First-principles data

[DFT (PBEsol)] YMgAsO (P4/nmm, no. 129): ρ_calc = 4.720 g/cm³, avg. NN distance rNN = 2.443 Å, unit-cell parameter a = 4.034 Å, cell parameter along the c axis = 8.829 Å, average distance from the Mg site to its 8 nearest neighbors = 2.741 Å
[rev-vdW-DF2] CuClI (P21/m, no. 11): ρ_calc = 5.177 g/cm³, avg. NN distance rNN = 2.422 Å, unit-cell parameter a = 5.914 Å, cell parameter along the b axis = 3.851 Å, cell parameter along the c axis = 6.369 Å, β (conventional cell) = 92.64 degrees